DFT results

ZnO (zinc(II) oxide) (space group P63mc, #186), hexagonal wurtzite, stretched by the same strain along both axes in (11-20), thickness unconstrained
functional: r2SCAN
biaxial modulus (at small strain): 190 GPa